{"compound": "InGaZnO4", "space_group": "P2/m", "system": "point defect W_In, Ga and Zn ordered in rows, charge +1, spin 1, on the In site with 6 O at a mean 2.19 Å, about C2h symmetry, nucleus: Zn with 4 O at 1.96 to 2.04 Å, 3.55 Å from the atom with the most spin, mean of 4 alike", "method": "DD-PBE0 on HSE06 geometries", "remark": "sensitive to the k-mesh", "zinc-67 nuclear quadrupole coupling constant (NQCC) [MHz]": 7.93, "integrated spin magnetization in the atom's Voronoi volume [electrons]": 0.002}
{"compound": "zincite (ZnO)", "system": "nearest-neighbor S_O–Cu_Zn pair, charge +1, spin 1, about Cs symmetry, nucleus: Zn with 4 O at 1.94 to 2.03 Å, 3.03 Å from the atom with the most spin", "method": "HSE06", "zinc-67 nuclear quadrupole coupling constant (NQCC) [MHz]": 15.1, "quadrupole asymmetry parameter": 0.29, "integrated spin magnetization in the atom's Voronoi volume [electrons]": 0.004, "atomic s spin population ρ_s (PAW sphere) [electrons]": -0.002, "d-projected spin magnetization within the atom's PAW sphere [electrons]": 0.005}